Computed values

compound & space group & case & method & remark & result & measured \\
\hline
monoclinic Cu$_{2}$MoO$_{5}$ & C2/m & - & r2SCAN & - & formation energy -1.43 eV atom⁻¹ & - \\
rhombohedral Mg$_{2}$Pd$_{3}$Sn$_{2}$ & R3m & Ag-on-Pd substitution ($\mathrm{Ag_{Pd}}$) (site 2 of 3), site fraction 1/12 & HSE06 & - & mean density of states in a window of roughly ±0.4 eV centred on E$_{F}$ 0.321 states/eV per atom & - \\
tetragonal Y$_{2}$HfRh$_{2}$ & P4/mbm & - & MACE-MPA-0 (machine-learned potential) & without LO-TO splitting & highest optical phonon frequency at Γ 167 cm-1 & - \\
(100)-oriented tetragonal Y$_{2}$PdGe$_{2}$ surface & P4/mbm & t$_{film}$ = 13.5 Å & r2SCAN & - & mean nearest-neighbor separation 2.748 Å; film thickness (nucleus to nucleus) 12.61 Å; shortest interatomic distance d$_{min}$ 2.605 Å & - \\
VPd3 & Pm-3m & - & PBEsol & doubtful: the average over energy may be far from the value at the Fermi level itself, and can even change the other way & mean density of states in a window of roughly ±0.4 eV centred on E$_{F}$ 1.008 states/eV per atom; DOS spin polarization near E$_{F}$ 75.53 % & - \\
hexagonal Y$_{2}$PtSi$_{3}$ & P6/mmm & - & SOGGA & - & mean density of states in a window of roughly ±0.4 eV centred on E$_{F}$ 0.340 states/eV per atom & - \\
TaNb3Ti2C6 & C2/m & (110) surface, 8.9 Å film & HLE17 & - & mean density of states in a window of roughly ±0.2 eV centred on E$_{F}$ 0.343 states/eV per atom & - \\
SrSnO3 & Imma & Rh substituting for Sn, 12.5% Rh & r2SCAN & - & computed largest energy gap near the Fermi level 1.494 eV; computed occupied-unoccupied gap 0.351 eV & undoped SrSnO3 (Pnma): band gap = 4.0 eV (approximate value) \\
(001)-oriented tetragonal VMoRu surface & P4/nmm & t$_{film}$ = 9.2 Å & SOGGA & - & vacuum work function 4.11 eV & - \\
RaBe2P2 & I4/mmm & (100) surface, 5.6 Å film & HSE06 & - & E$_{vac}$ − E$_{CBM}$ 3.58 eV & - \\
CsCl-type TiCo & - & - & MVS & - & mean density of states in a window of roughly ±0.4 eV centred on E$_{F}$ 0.723 states/eV per atom; DOS spin polarization near E$_{F}$ 63.11 %; maximum local spin moment 1.395 μ_B & - \\
(11-20)-oriented rhombohedral YInSe$_{3}$ surface & R3c & t$_{film}$ = 14.1 Å & PBEsol & - & mean nearest-neighbor separation 2.670 Å; film thickness (nucleus to nucleus) 13.48 Å; shortest interatomic distance d$_{min}$ 2.513 Å & - \\